DFT results

HSE06 ΔSCF on r²SCAN+rVV10 geometries predicts that a surface Si atom (bonded to 3 Si, and to O of the adsorbate; 0.4 Å below the adsorbate-free surface's top heavy atom) beside intact adsorbed CO2 on clean Si(100)-p(2×2) with buckled dimers (adsorbed at a surface density of 0.85 × 10¹⁴ per cm²) has a Si 2p3/2 BE (vs. E$_{vac}$ of the adsorbate-free surface, one-point calibration to experiment) of 104.78 eV and a ΔE$_B$(Si 2p3/2) relative to the substrate line of 0.48 eV.
HSE06 (relaxed in HSE06) gives hydrogen interstitial (H_i) in amorphous Ga$_2$O$_3$ (180-atom cell, configuration 4) (remark: a learned potential made the glass; the activation energy is too high, to judge by measurements) a long-range migration barrier from the lowest-energy site, charge state +1 of 1.30 eV.
r2SCAN meta-GGA gives the Nb grain boundary (bcc, Σ17, symmetric tilt, plane (334), axis [1$\bar{1}$0]) (remark: not checked against measurements) an ideal fracture energy referenced to plain, relaxed crystal surfaces of 3.96 J/m² and a Griffith work of fracture of the perfect crystal on the boundary planes of 5.08 J/m².
r²SCAN+rVV10//rev-vdW-DF2 gives the H-transfer step from adsorbed CH$_3$CH(CH$_3$)NCH to the Ni(111) surface, CH$_3$CH(CH$_3$)NCH* → CH$_3$CH(CH$_3$)NC* + H* (remark: the same calculation in rev-vdW-DF2 missed its lab check) a reaction barrier measured from the adsorbed reactant of 0.76 eV.
rev-vdW-DF2 gives CH$_2$CHC(O)CHCHCHC/Rh(111) a minimum bond length from adsorbed-species carbon to surface rhodium of 1.95 angstrom, a minimum bond length from adsorbed-species oxygen to surface rhodium of 2.15 angstrom, a maximum C-C bond length within the adsorbate of 1.48 angstrom and an intramolecular C–O bond length of the adsorbed species of 1.34 angstrom.
r²SCAN+rVV10 predicts that hexafluorobutadiene adsorbed on fluorinated monoclinic ZrO2(-111), with 18.0 F per nm² (molecular adsorbate, areal density 0.75 nm⁻²) (remark: the surface is metastable, as it has a lower form) has an adsorbate charge state from Bader charge analysis (net charge, electron gain negative) of 0.02 e and an E$_{vac}$(after adsorption) − E$_{vac}$(before adsorption) of -0.33 eV.
HSE06 ΔSCF on r²SCAN+rVV10 geometries predicts that a Cl atom (bonded to Al of the surface) of reacted Si2Cl6 (split into Cl5Si2 (on Al and O) and Cl (on Al)) on bare α-Al2O3(0001) (coverage 0.73 per nm²) (remark: not checked against measurements; other products may be lower) has a ΔBE(Cl 2p3/2) vs. Cl bonded to Si in Si$_2$Cl$_6$(g) of -2.87 eV.
r²SCAN-D4//PBE0-D3(BJ) predicts that the gas-phase reaction AsCl2(NEtMe) → AsCl2 + NEtMe (remark: not checked against measurements) has a bond dissociation enthalpy at 298 K of 226.5 kJ/mol.
r²SCAN+rVV10 predicts that the band of the bend of OH bonded to Si (mixed with the rock of CH3 bonded to Si; Si-O stretch of OH bonded to Si; 2 modes per cell) on (101)-oriented α-cristobalite SiO$_2$ with 2.4 O–TMS and 2.4 OH surface groups per 100 Å² (cell area 1.6 nm²) (remark: such values missed their lab check in r2SCAN+rVV10; one of several forms of this termination; less sure, as it couples to atoms that were held) has an intensity-weighted band center in the harmonic approximation of 844 cm-1.
r²SCAN + Boltzmann transport with a constant mean free path predicts that PtLuSi in No. 62 (r²SCAN geometry, b < a < c setting) (remark: not checked against measurements) has an orbital contribution to the transverse MR ratio (3-axis avg., B·λ = 100 T·nm) of 2.3 %, an orbital contribution to the transverse MR ratio (3-axis avg., B·λ = 1000 T·nm) of 49 %, an orbital magnetoresistance with field parallel to current (average of three axes, B times mean free path = 100 T nm) of 1.4 % and an orbital magnetoresistance with field parallel to current (average of three axes, B times mean free path = 1000 T nm) of 25 %.
transition-state theory on rev-vdW-DF2//r²SCAN+rVV10 predicts that the reaction Hacac → acac* + H* (by O-H scission; Hacac = acetylacetone (enol)) on bare W(110) slab (1.13 nm² supercell, gas pressure 10 Pa) (remark: this method missed its lab check on sticking probabilities; with estimated vibrations) has a base-10 logarithm of the per-site net rate in s⁻¹ at 150 °C, assuming no competing reactions of 3.7, a base-10 logarithm of the per-site net rate in s⁻¹ at 250 °C, assuming no competing reactions of 4.3, a base-10 logarithm of the per-site net rate in s⁻¹ at 350 °C, assuming no competing reactions of 4.3 and a base-10 logarithm of the per-site net rate in s⁻¹ at 450 °C, assuming no competing reactions of 4.3.
RPBE predicts that Ta at the Σ5 (210)[001] symmetric tilt grain boundary in bcc Mo (1.13 solute atoms per nm²) (remark: the same calculation in r2SCAN missed its lab check) has a minimum segregation energy over all sites, relative to the most stable bulk Mo site (negative if bound) of -0.13 eV.
r2SCAN meta-GGA gives substitutional Ca on the Al site in wurtzite AlN (global-minimum configuration found for each charge state) (remark: not checked against measurements) a V$_{rel}$ (q = +1, E$_F$ = VBM) of 12.4 Å3, a relaxation volume in charge state +1 with the Fermi level at the conduction band minimum of 19.1 Å3, a dE_f/dε_∥ ((001) biaxial strain, tension positive, charge state +1, E$_F$ = E$_{VBM}$) of -172 meV/% and a strain derivative of the defect formation energy under uniaxial tension along [100], charge state +1, Fermi level at the VBM of -62 meV/%.
r2SCAN meta-GGA gives the C49 ZrSi2(001) / 7.3 F atoms per nm² / C49 ZrSi2(001) junction (listed from the bottom up, close-packed rows parallel) (remark: an idealized interface; a lower structure may exist) a ⟨q$_{Bader}$⟩ of interlayer F of -0.81 e, a shortest F-Si contact of 3.06 angstrom and a shortest F-Zr contact of 2.13 angstrom.
r2SCAN meta-GGA predicts that an O atom (bonded to 2 Ga and 1 Zn; 2.82 Å from the defect) at an O vacancy (charge 0; the missing O was bonded to 1 In and 2 Zn; nearest metals In at 2.0 Å, Zn at 2.2 Å, Zn at 2.6 Å, Ga at 3.1 Å and Ga at 3.3 Å) in amorphous InGaZnO4 of low density (4.75 g/cm³) (remark: not checked against measurements; a learned potential made the glass; includes a lasting rearrangement of the glass; with the core hole its sign may differ) has an initial-state contribution to the O 1s binding energy shift from the average over O atoms in the defect-free film of 0.43 eV and an initial-state O 1s core-level binding energy shift relative to the same atom in the defect-free structure of 0.38 eV.
PBEsol ΔSCF on r²SCAN geometries predicts that an O atom (bonded to 1 Al at 1.84 Å and 2 Hf at 2.02 to 2.15 Å; bonded to the added Al; 4.1 Å into the monoclinic HfO2(010) from the electrode's outer plane) at Al on Hf's site (3.3 Å into the monoclinic HfO2(010) from the electrode's outer plane) in a stack of m-HfO$_2$(010) with TiN(001) top and bottom electrodes and 3.7 additional O atoms per nm² (remark: atoms' shifts narrowly missed their lab check; one small model of the interface) has an O 1s BE shift vs. the same atom without the defect of -0.04 eV, a contribution of initial-state effects to the oxygen 1s XPS shift compared with the same atom without the defect of -0.18 eV and a screening part of the defect-induced O 1s core-level shift (same atom, with vs. without the defect) of 0.14 eV.
PBE0-D3(BJ)//ωB97X-D3(BJ) gives the gas-phase dissociative electron attachment e⁻ + EtCOOH → CH3CH2CO2 + H⁻ (parent molecule: propionic acid) (remark: not checked against measurements) a thermochemical reaction threshold ΔE(0 K) of 3.86 eV.
HSE06+rVV10 on r²SCAN+rVV10 geometries gives single Mg atom on freestanding 1T-PtSe$_2$ monolayer with one Se vacancy in the top Se layer (remark: not checked against measurements; assumes that the spin changes freely; leaving the opening costs more) an E$_a$ for penetration of the sheet from above, from the landing site of 1.71 eV and a through-sheet diffusion barrier from below, starting at the landing site of 1.29 eV.
B3LYP-D4/C-PCM predicts that the second intermediate in the aqueous cleavage of the In-O bond of In(OH)2(H2O)-OSn(OH)3 (a cluster model of an oxide of In, Ga, Zn or Sn, such as IGZO or ITO) by HF2⁻ (3 further explicit waters, etchant at 1 mol/L, a path on which the metal first binds the new group; at this point: with the bond whole and a new group other than water on the metal) has a distance between the central In and the leaving O of 2.259 angstrom.
r²SCAN-D4//ωB97X-D3(BJ) predicts that the gas-phase oxidative addition Ru(C2H5)Cp(CO) + SiH2Cl2 → Ru(SiH2Cl)(C2H5)CpCl(CO) (remark: the same calculation in ωB97M-V missed its lab check on activation energies; part of the path wasn't followed, so the barrier may be higher) has an enthalpic barrier at 298 K from infinitely separated reactants along the singlet reaction path of 6.7 kJ/mol.
ωB97M-V/SMD//B3LYP-D4 with no outer waters gives the aqueous species B(OH)$_4$⁻ (tetrahedral coordination, spin singlet) a WBO(B–OH) of 0.77.
HSE06-D3(BJ)//r²SCAN+rVV10 gives the etch reaction ZrF4(s) + 3 CF3COOH(g) → ZrF(CF3COO)3(g) + 3 HF(g) of ZrF$_4$ (bulk) in C2/c (remark: only r2SCAN+rVV10 has a lab check's verdict) a net reaction energy per atom removed of 2.93 eV.
r2SCAN meta-GGA gives HfO$_2$ (polar orthorhombic Pca2₁) doped with La on 6.25% of the cation sublattice and charge-balanced by vacancies on 1.56% of O sites ((001) film, -1% epitaxial strain, one Hf$_{30}$La$_2$O$_{63}$ SQS supercell) (remark: not checked against measurements) a mean static relative permittivity at constant strain of 21.8, an ε$_{zz}$^S (static, z along the film normal) of 23.2, a tr(ε$_∞$)/3 of 4.69, an ε$_a$ at fixed strain (static, long axis) of 19.6, a κ along b (static, fixed strain) of 22.7 and a static k value along the polar c axis at fixed strain of 23.2.
r²SCAN+rVV10 predicts that (Mo_S–V_S) pair, both in one S plane, in free-standing trigonal-prismatic (2H) monolayer MoS$_2$ has a favoured charge state q for E$_F$ in the middle of the gap of 0.00 e.